[r²SCAN] BaCuFeS3 (space group Ama2): density = 4.40 g/cm³, energy above competing phases = 11 meV/atom, cohesive energy = 4.40 eV/atom
[r²SCAN+rVV10] CoScTe (space group F-43m): shear modulus = 76 GPa, Young's modulus = 190 GPa
[HSE] LaBiV2O8 (space group I-4m2): calculated least direct gap = 4.68 eV
[r²SCAN+rVV10] CsMn2AsS (space group Cmcm): volume = 25 Å³/atom